ordered In₀.₇₅Al₀.₂₅Sb in R3m, rhombohedral | r²SCAN | ρ: 5.287 g/cc | average nearest-neighbour interatomic distance: 2.771 Å | lattice parameter a: 4.567 Å | c: 44.77 Å | average distance from the Sb site to its 4 nearest neighbors: 2.798 Å
Na₄Cu₂PSb in Amm2, orthorhombic | r²SCAN | ρ: 3.522 g/cc | average nearest-neighbour interatomic distance: 2.650 Å | lattice parameter a: 5.317 Å | b-axis length: 8.991 Å | c: 7.333 Å | average distance from the Cu site to its 4 nearest neighbors: 2.509 Å